## an extra Mo atom in amorphous SiO2, charge +1, mean over cells
r²SCAN results
remark: this method missed its lab check; a learned potential made the glass
migration barrier over 10 Å from the lowest-energy site: 1.16 eV

## reaction CH₃C(CH)O* + O* → CH₃C(C)O* + OH* on the Rh(111) surface
optB88-vdW//rev-vdW-DF2 results
remark: the same calculation in rev-vdW-DF2 missed its lab check
energy barrier measured from the isolated adsorbed reactants: 1.58 eV

## gaseous MoOCl⁺, triplet, cation of: chlorooxomolybdenum
B2GP-PLYP-D3(BJ)//ωB97X-D3(BJ) results
remark: the singlet is spin-contaminated, so the true gap is probably about twice this
electronic energy of the singlet state with respect to the triplet state: 0.26 eV

## restructured clean β-Ga₂O₃(010) after O-to-F exchange of 10.2 O nm⁻² at 2 F per O removed, reaction O(surface) + 2 HF(g) → 2 F(surface) + H2O(g), 1.37 nm² slab cell
HSE06//r2SCAN+rVV10 results
remark: not checked against measurements; a rebuilt layer, which a real surface needn't reach
mean ΔE_rxn from zero up to this coverage: -1.43 eV
coverage-averaged reaction energy, 7.3 nm⁻² → this coverage: -0.77 eV

## monolayer MoS₂ with 8.6 × 10¹⁴ cm⁻² of its sulfur atoms replaced by oxygen, 1.40 nm² slab cell
rev-vdW-DF2//r2SCAN+rVV10 results
vacuum potential energy step change from the unmodified surface, relative to the deep-slab potential: 1.01 eV

## Al(CH₃)F₂ adsorbate on Ru(0001)
r2SCAN+rVV10//rev-vdW-DF2 results
remark: the same calculation in rev-vdW-DF2 missed its lab check; some starts fell apart, so it may be short-lived
E_ads (negative if bound): -1.83 eV
ΔE_f [Al(s), CH₄(g), HF(g), H₂(g) reference]: -3.86 eV

## β-Si₃N₄(0001) with 6.0 NH₂/nm² and 6.0 NH/nm², band of the symmetric C-H stretch of CH3 bonded to O (one mode per cell) at the reacting site after the step N-H* + Hf(MeCp)2Me(OMe) → N-Hf(MeCp)2(OMe)* + CH4, 1.5 nm² per periodic cell
GGA-PBEsol results
remark: the product may have lower forms
mean bond length ⟨r⟩ of the stretching bonds: 1.111 Å

## polar o-ZrO₂ co-doped on the cation sublattice with Ba (3.12%) and Ta (6.25%), unstressed, disorder represented by a single Zr₂₉Ta₂BaO₆₄ quasirandom cell
r²SCAN results
remark: not checked against measurements
one third of the trace of the optical dielectric tensor: 5.06

## amorphous In₂O₃, In atom (neighbours O at 2.02, 2.11, 2.16, 2.20 and 2.47 Å; nearest metal In at 3.12 Å; 2.2 Å from the defect) at an O vacancy (charge +2; the missing O was bonded to 4 In; nearest metals In at 2.2 Å, In at 2.5 Å, In at 2.9 Å, In at 3.0 Å and In at 3.6 Å)
r²SCAN results
remark: such values missed their lab check, which had only other elements; a learned potential made the glass
¹¹⁵In C_Q: -352 MHz
electric field gradient asymmetry parameter: 0.58

## clean Cu(111), surface Cu atom (bonded to H and 9 Cu, and to Ge of the adsorbate; 0.1 Å above the adsorbate-free surface's top heavy atom; one of 2 alike) beside reacted Ge2H6 (split into Ge2H5 (on Cu) and H (on Cu)), surface coverage 1.14 nm⁻²
PBEsol ΔSCF on r2SCAN+rVV10 geometries results
remark: its lab check passed, but had no case like this; other products may be lower
Cu 2p3/2 binding energy (referenced to the Fermi level, calibrated to one measured line): 932.99 eV
Cu 2p3/2 BE shift from the substrate signal: 0.18 eV

## Si0.5Ge0.5(100)-(2×1), with one H on each dimer atom, etch step (*Ge)2(*SiH)GeH + H2O2(g) → (*Ge)2GeH(OH) + *SiH(OH) (H2O2 breaking the Ge-Si dimer bond), 1.22 nm² cell
r2SCAN+rVV10 results
remark: not checked against measurements; one random arrangement of the alloy
reaction energy with the separated reactants as the zero of energy: -4.71 eV

## Si(110) surface covered with adsorbed hydrogen, reaction SiCl4(g) + H* → SiCl3* + HCl(g) (exchange with a surface group; the two bonds swap partners) at a surface Si atom, in-plane supercell area 1.25 nm²
ωB97M-V//r2SCAN+rVV10 results
remark: not checked against measurements
transition-state energy relative to the adsorbed state: 3.07 eV
ΔE‡ measured from the infinitely separated reactants: 2.71 eV
backward barrier from the adsorbed products: 2.21 eV
ΔE‡_overall, largest rise from any state to a subsequent one, desorption step included: 3.07 eV

## regular Ga-O bond near the interface of amorphous Al2O3 on β-Ga2O3(-201), 1.8 Å into the β-Ga2O3 from interface 1, total charge 0, reaction: Ga-O + H2 → Ga-H + H-O
r²SCAN results
remark: one path at one site in one model; an end point may not be fully relaxed; the products have a lower arrangement; not checked against measurements
back-reaction barrier, E_b,rev: 0.21 eV

## gas-phase dissociation MoCpH(CO)2 → MoCp(CO)2 + H
r2SCAN-D4//ωB97X-D3(BJ) results
remark: not checked against measurements; a ground state's spin is unsure
BDE(0 K): 2.67 eV

## S substituting for Ni at the coincidence interface of Pnma NiSi(010) with two sheets of graphene, one solute atom per 1.13 nm², matched at 4:21 surface cells, rotated by 12.6°, graphene strained by 2.4% and 1%
RPBE+D4 results
remark: the same calculation in r2SCAN missed its lab check; an idealized interface, with no sites tried inside the graphene
free-surface minus interface segregation energy per solute atom (Rice-Wang, negative = embrittling), with the solute on the NiSi fracture surface: -0.64 eV

## Ru(chd)(CO)3 adsorbed on Al-terminated RuAl(100), chd: 1,3-cyclohexadiene
detailed balance with unit sticking on rev-vdW-DF2 results
remark: this method missed its lab check on binding energies; an adsorbed state has a lower form, perhaps behind a barrier
log₁₀ of the desorption rate coefficient in s⁻¹ at 200 °C: 6.6
log₁₀ of the desorption rate coefficient in s⁻¹ at 300 °C: 8.8
log₁₀ of the desorption rate coefficient in s⁻¹ at 400 °C: 10.4

## interstitial O near the a-Al₂O₃/a-InGaZn₄O₇ interface, at a depth of 1.4 Å in amorphous Al₂O₃ from interface 2, first shell of 2 Al + 1 In for defect charge +1 and 2 Al + 1 In for -2
HSE results
remark: one site in one model; a metastable level; the glass itself may hold the carrier; the defect moves or rebonds away from this site; its depth differs with its charge; this method missed its lab check
Fermi level above the amorphous InGaZn₄O₇ VBM at which charge states 0 and -1 have equal formation energy: 1.83 eV
depth of the (0/-1) defect level below the conduction band edge of amorphous InGaZn₄O₇: 0.64 eV
Fermi level above the amorphous Al₂O₃ VBM at which charge states 0 and -1 have equal formation energy: 1.85 eV
depth of the (0/-1) defect level below the conduction band edge of amorphous Al₂O₃: 3.58 eV

## organosilicate glass (SiCOH) with two methyl groups to three Si (modelled as Si27C18O45H54), reaction Si-CH3 + CH3OH → Si-OCH3 + CH4 of one molecule with one Si-CH3 bond, at one 1.84 Å bond picked for a low transition state and for a low product, with the attacked Si bonded to 3 O and 1 C, and the leaving C to 3 H and 1 Si at angles of 109°, 112° and 112° to the bond, in the product
r2SCAN+rVV10 results
remark: the glass is a bond-switching model
Bader atomic charge Q of the attacked silicon centre: 3.26 e
partial charge (Bader) on the molecule's O: -1.39 e

## isolated system of one neutral carbon atom and one neutral cadmium atom, lowest state found, positive when the dipole vector (− to +) points toward Cd
scalar-relativistic r2SCAN results
dipole moment at a separation of 0.45 Å: -0.82 D
dipole moment at a separation of 0.5 Å: -3.96 D
dipole moment at a separation of 0.6 Å: -2.38 D
dipole moment at a separation of 0.7 Å: -2.08 D
dipole moment at a separation of 0.8 Å: -1.76 D
dipole moment at a separation of 0.9 Å: -1.29 D

## amorphous SiO₂ slab bearing 4.1 OH per square nanometer of surface, band of the antisymmetric C-H stretch of CH3 bonded to N (the highest in wavenumber of 3 such; one mode per cell) at the reacting site after the step O-H* + O-Hf(C5H5)(NMe2)2* → (O)2Hf(C5H5)(NMe2)* + HNMe2 (earlier: HfCp(NMe2)3 binds at O-H and loses NMe2 as HNMe2), 1.5 nm² per periodic cell
GGA-PBEsol results
remark: such values missed their lab check in r2SCAN+rVV10; one small patch, and a learned potential made the glass; the product may have lower forms
harmonic normal-mode frequency: 3034 1/cm

## reaction CH₃C(O)₂CHC(CH₃)O* + O* → CH₃C(O)₂CHC(CH₂)O* + OH* on the Mo(110) surface
r2SCAN+rVV10//rev-vdW-DF2 results
remark: not checked against measurements
ΔE_r (each adsorbed species calculated separately): 0.56 eV

## dipolar dissociation (DD) channel e⁻ + SnOBr₂ → O⁻ + [SnBr₂]⁺ + e⁻ (gas phase)
r2SCAN-D4//ωB97X-D3(BJ) results
remark: not checked against measurements
thermochemical threshold at 0 K: 10.42 eV

## monoclinic ordered Hf₀.₅Zr₀.₅O₂ (Pc), nitrogen on the oxygen site next to fluorine on the oxygen site (N(O)–F(O)), atomically ordered alloy, global-minimum geometry for each charge state q
HSE results
remark: the supercell may bias an open shell's anisotropy; not checked against measurements
thermodynamic transition level ε(0/-1) relative to the valence band maximum at a hydrostatic volumetric strain of -1.5%: 5.446 eV
thermodynamic transition level ε(0/-1) relative to the valence band maximum at a hydrostatic volumetric strain of +1.5%: 5.336 eV
thermodynamic transition level ε(0/-1) relative to the valence band maximum under -2% biaxial strain in the (001) plane: 5.411 eV
thermodynamic transition level ε(0/-1) relative to the valence band maximum under +2% biaxial strain in the (001) plane: 5.360 eV
defect level E(0/-1) − E_v, uniaxially stressed along [100] to -1% strain: 5.359 eV
defect level E(0/-1) − E_v, uniaxially stressed along [100] to +1% strain: 5.413 eV

## amorphous In-Ga-Zn oxide (In:Ga:Zn = 4:2:3), O atom (bonded to 1 In and 2 Ga at 1.84 to 2.09 Å), defect-free, quenched sample 6
HSE06 on r2SCAN geometries results
remark: such values missed their lab check; a learned potential made the glass
¹⁷O QCC (C_Q): 5.40 MHz

## isolated system of one neutral beryllium atom and one neutral lanthanum atom, unrestricted formalism, lowest electronic state obtained
scalar-relativistic MP2 results
remark: unlike r2SCAN's
excess of α over β electrons at an interatomic distance of 2 Å: 1

## gaseous (N,N'-diisopropylacetamidinato)copper dimer ([Cu(iPr-amd)]2), Cu atom (bonded to 2 N; one of 2 alike), isolated molecular species
r2SCAN ΔSCF on r2SCAN+rVV10 geometries results
remark: its lab check passed, but lacked some of these elements; less sure for a transition metal in a compound
core-level Cu 2p3/2 binding-energy shift (relative to Cu bonded to 2 O and 2 C in gaseous Cu(hfac)(vtms)): -2.18 eV
initial-state part of the Cu 2p3/2 shift (relative to Cu bonded to 2 O and 2 C in gaseous Cu(hfac)(vtms)): -2.26 eV
final-state (screening) part of the Cu 2p3/2 shift (relative to Cu bonded to 2 O and 2 C in gaseous Cu(hfac)(vtms)): 0.08 eV

## CH₃CH(CH₃)NCCH₂ adsorbed on the Ni/Si-terminated NiSi(111) surface
detailed balance with unit sticking on rev-vdW-DF2 results
remark: this method missed its lab check on binding energies
log₁₀ of the desorption rate coefficient in s⁻¹ at 200 °C: -8.1
log₁₀ of the desorption rate coefficient in s⁻¹ at 300 °C: -3.3
log₁₀ of the desorption rate coefficient in s⁻¹ at 400 °C: 0.1

## amorphous InGaZnO₄ with a low mass density of 5.53 g cm⁻³, Ga atom (bonded to 4 O; 3.68 Å from the defect) at interstitial H (charge -1; as H on metal; nearest metals In at 1.8 Å, In at 2.0 Å, In at 3.3 Å, Zn at 3.4 Å and Ga at 3.4 Å)
r²SCAN results
remark: such values missed their lab check; a learned potential made the glass; usually not the lowest form at this charge
⁷¹Ga C_Q: 12.2 MHz
electric field gradient asymmetry parameter: 0.83

## amorphous Al₂O₃ film on amorphous InGaZnO₄, Ga atom (bonded to 5 O at 1.86 to 2.02 Å; 0.9 Å into the amorphous InGaZnO4 from the interface) in a stack
HSE results
remark: one small model of the interface
ground-state IAO charge of Ga: 1.11 e

## aqueous equilibrium [TaO(OH)4(H2O)]⁻ + C3H4O4 ⇌ [TaO(C3H2O4)(OH)2(H2O)]⁻ + 2 H2O, ligand, in any protonation state: malonate
ωB97M-V/SMD//B3LYP-D4 with 12 explicit outer waters results
remark: not checked against measurements, and ωB97M-V/SMD's mean absolute error on binding constants is 1.8 log units
logarithm of the equilibrium constant (log_10 K) at 25 °C: 10.0
ΔG°_rxn(25 °C): -57.2 kJ mol⁻¹

## the aqueous cleavage of the Si-Si bond of Si(GeH3)(SiH3)(OH)-SiH3 (a cluster model of SiGe) by water, 3 further explicit waters, in pure water, direct path with no adduct
PBE0-D3(BJ)/SMD//B3LYP-D4 results
remark: this method missed its lab check; the change with temperature is unreliable
base-10 logarithm of the per-bond Eyring rate (s⁻¹) in neat water at 80 °C: -4.7
base-10 logarithm of the per-bond Eyring rate (s⁻¹) in neat water at 160 °C: -3.0

## amorphous indium gallium zinc oxide with an atomic ratio of In:Ga:Zn = 1:3:6, H atom (neighbours Ga at 1.56 Å (which has 3 O), Zn at 2.08 Å (4 O); nearest O at 2.40 and 2.63 Å) at interstitial H (charge -1; as H on metal; nearest metals Ga at 1.6 Å, Zn at 2.1 Å, In at 2.7 Å, Zn at 3.2 Å and Ga at 3.3 Å)
HSE06 on r2SCAN geometries results
remark: such values missed their lab check, which had only other elements; a learned potential made the glass; usually not the lowest form at this charge; includes a lasting rearrangement of the glass
²H quadrupolar coupling constant (C_Q): 0.075 MHz
electric field gradient asymmetry parameter: 0.14